DFT results

At the GW (G0W0@r2SCAN) level, chalcopyrite lithium aluminum telluride (start: r²SCAN) shows a calculated energy gap of 3.73 eV.

According to r2SCAN meta-GGA, the Gd-Pd-Sn compound GdPd₂Sn [#225] has a ΔHf of -0.83 eV per atom.

At the PBEsol+DMFT at 600 K level, Li₃Ni₄O₈ (lithium nickel oxide) [#148] (double counting: following, kelvin: 600) shows a share of the density of states projected onto magnetic ions at the poorer edge of that gap of 0.0 %.

At the a learned potential, harmonic, on a structure that the potential relaxed and DFT didn't level, Ag₃C₆KN₆Sr [#47] shows a wavenumber of the lowest-lying q = 0 optical phonon computed with an ML potential (negative for an unstable mode) of -24 1/cm, a MLIP highest zone-center phonon frequency without the non-analytical correction of 2220 1/cm, a lowest phonon frequency at cell-doubling wavevectors from a machine-learning potential (negative if imaginary) of -67 1/cm, a largest imaginary phonon frequency from a machine-learning potential (given as negative, 0 if none) of -67 1/cm and a MLIP maximum phonon frequency of 2220 1/cm.

At the r2SCAN meta-GGA level, NaMnH₃ (sodium manganese hydride) [#221] shows a mean atomic volume of 9.8 Å³ per atom.

At the QSGW with the vertex level, Sr₂IrH₅ (strontium iridium hydride) [#107] shows a vertex-corrected QSGW band gap of 1.87 eV and a minimum direct band gap from QSGW with vertex corrections of 1.87 eV.

According to HSE06 hybrid DFT, Cr2OCl2 [Fddd] has a highest magnetic moment on any atom of 3.08 Bohr magnetons, a saturation magnetic polarisation Js of 0.00 T and a ferromagnetic stabilization energy relative to the lowest competing magnetic order of -48 meV per magnetic atom.

At the DFT (PBE) level, Mg₂Na₃O₆Sb [#12] shows a mean atomic volume of 11.5 Å³ per atom.

According to r2SCAN meta-GGA, Cs₂Na₃TlO₄ (cesium sodium thallium oxide) [#72] has a magnetization M of 0.00 μB/atom.

At the PBEsol, Reuss's bound at 300 K level, ThUPdPt5 [P4/mmm] shows a PBEsol Reuss bulk modulus KR at 300 K of 193.7 GPa.

According to DFT (PBE), the Mn-Pt-Hg-Ga compound Mn₂Pt₄HgGa [#65] has a mean atomic volume of 15.7 Å³ per atom.

According to vdW-DF3-opt2, CsGaS₂-mC16 has a magnetization M of 0.00 μB/atom.

According to r2SCAN+U+rVV10, CoRuBr6 [C2] has a calculated energy gap of 0.20 eV.

At the r2SCAN+U level, Na₃Mn₂OsO₆ (sodium manganese osmium oxide) [#12] (remark: the magnetic order is undecided) shows a magnetization M of 0.00 μB/atom.

At the r2SCAN meta-GGA level, Sr₂MnNbO₆ (strontium manganese niobium oxide) [#12] shows a mean atomic volume of 12.5 Å³ per atom.

Measurements on Cu2SiTe3 (cubic) find a density of 5.47 g/cm³ (possibly tetragonal). According to r2SCAN meta-GGA, Cu₂SiTe₃ [#9] has a D_calc of 5.73 g/cm³, a formation energy with respect to competing phases of 18 meV per atom and a cohesive energy Ec of 3.32 eV per atom.